Calculated properties

HSE06 ΔSCF on r2SCAN+rVV10 geometries run on α-cristobalite SiO2(101) with 4.9 single silanols per nm², O atom (in a molecule with no bond to the surface; bonded to C; accepting 2 H bonds from O) of intact adsorbed butanal, coverage 0.61 per nm² (remark: its lab check passed, but had no case like this; at best metastable, as a reacted form is lower) finished: core-level O 1s binding energy (from the vacuum level of the adsorbate-free surface, calibrated to one measured line) = 538.73 eV, core-level O 1s binding-energy shift (relative to the substrate's own line) = 0.78 eV